Simulation summary

With r²SCAN+rVV10, we obtain for monoclinic Cr₄Sr₂KP₄ [No. 12] a maximum on-site magnetic moment of 2.79 μB, a volume magnetization μ0M of 0.00 T, an abs((N_↑ − N_↓)/(N_↑ + N_↓)) at EF of 0.00 % and a ferromagnetic stabilization energy relative to the lowest competing magnetic order of -157 meV per magnetic atom.